Computed values

Formula  Symmetry  Method  Result
Ba2SrAs2O8  R-3m  r²SCAN  electrons per atom (filled shells, O 2p) 5.1; band centre from the valence band top (filled shells, O 2p) -1.65 eV
Cs6OCl4  R-3c  r2SCAN+rVV10  bulk modulus 16 GPa